PBEsol+D3(BJ) gives a neutral missing arsenic atom (v_As) (site 5 of 5) in Ga₆PAs₅ in P3m1 (36-atom simulation cell) (remark: doubtful) a net magnetic moment of the simulation cell (spin only) of 0.002 μ_B and a largest local spin magnetic moment μ_spin of 0.000 μ_B.